Calculated properties

Compound & Space group & Method & Bulk modulus [GPa] \\
\hline
Y2LiO3H & No. 71 & MACE-MPA-0 (machine-learned potential) & 136 \\
Al2VHf3C2 & No. 156 & GGA-PBEsol & 144 \\
IrPt2Ge & No. 69 & GGA-PBEsol & 259 \\
Zn4SeTe3 & No. 38 & PET-OMAD-S (machine-learned potential) & 51 \\